Calculated properties

Crystal  Space group  Case  Functional  Vacuum work function [eV]
PdRhTe2(01-12) surface  P-3m1  -  r2SCAN meta-GGA  4.8
Ac3AlN  Pm-3m  (211) surface  r2SCAN meta-GGA  2.6
LaNiSn2(001) surface  Cmcm  ISPIN = 1  r2SCAN meta-GGA  4.0
TaIr2AlSb2  I-42d  (110) surface  r2SCAN+rVV10  4.5
RaPt2(10-12) surface  P6/mmm  -  r2SCAN+rVV10  3.0
Ta2Os(102) surface  I4/mmm  -  r2SCAN meta-GGA  4.1
Ni3Zn(221) surface  Pm-3m  -  r2SCAN meta-GGA  4.6
WPt3(100) surface  Pmmn  -  r2SCAN meta-GGA  5.4
Zr3As(001) surface  P4_2/n  -  r2SCAN meta-GGA  3.8
Pt21As8(311) surface  Fm-3m  -  r2SCAN+rVV10  5.1
Fe2C  Pnnm  (210) surface  r2SCAN meta-GGA  4.8
Pb2Pd2O7(110) surface  Fd-3m  -  r2SCAN meta-GGA  5.6
TaSe3(001) surface  P2_1/m  -  r2SCAN+D4  5.5
K2TaWO6(211) surface  Fm-3m  -  r2SCAN meta-GGA  3.2
MnP-type ZrTe(011) surface  -  -  r2SCAN meta-GGA  3.9
FeRhAl2(301) surface  I4/mmm  -  r2SCAN meta-GGA  4.5